Computed values

At the r²SCAN level, orthorhombic AsIrSe in Pca21 (T/K = 300) shows a frequency below which heat is carried (50%) of 73 cm-1 and a frequency below which heat is carried (90%) of 140 cm-1.
According to r²SCAN, weberite lead antimonate in Ima2 (T/K = 300) has a lattice thermal conductivity (a) of 1.8 W/(m K), a lattice thermal conductivity (b) of 1.6 W/(m K) and a lattice thermal conductivity (c) of 1.6 W/(m K).